Within harmonic transition-state theory on rev-vdW-DF2, the reaction HCOOH* + Cl* → HCOO* + HCl* on Mo(111) (remark: this method missed its lab check on barriers; freeing the products takes more than this barrier; no saddle, and the path may rise further; a reactant or product has no intact minimum) is found to have a log10 of the forward rate coefficient in s⁻¹ per surface site at 200 °C, for unit coverages of the reactants of 1.1, a log10 of the forward rate coefficient in s⁻¹ per surface site at 300 °C, for unit coverages of the reactants of 3.0 and a log10 of the forward rate coefficient in s⁻¹ per surface site at 400 °C, for unit coverages of the reactants of 4.4.
An O atom (neighbours Ga at 1.82 Å (which has 4 O), Zn at 2.01 Å (4 O), In at 2.08 Å (4 O); 2.77 Å from the defect) at an O vacancy (charge +2; the missing O was bonded to 1 Ga and 3 Zn; nearest metals Ga at 2.1 Å, Zn at 2.2 Å, Zn at 2.3 Å, Zn at 2.7 Å and Zn at 3.2 Å) in amorphous In-Ga-Zn-O (In:Ga:Zn = 2:1:2) (1 eV broadening, energy scale calibrated to ZnO's measured peak) was studied in r2SCAN with half a core hole (remark: not checked against measurements; a learned potential made the glass; includes a lasting rearrangement of the glass), where its cross section at the 1st of 3 maxima in the O K-edge NEXAFS spectrum equals 0.89 Mb, its oxygen K-edge photoabsorption cross section at peak 2 of 3 equals 0.95 Mb and its absolute height of the 3rd of 3 oxygen K-edge absorption peaks equals 0.59 Mb.